RPBE at r2SCAN's lattice predicts that a substitutional Ti impurity at the Zr site complexed with a substitutional N impurity at the O site (TiZr–NO) in monoclinic zirconium(IV) oxide (P2₁/c) (charge +3, at a 3-fold site of O, C1 symmetry) has an average distance between the defect N atom and 2 neighboring O atoms of 1.453 Å.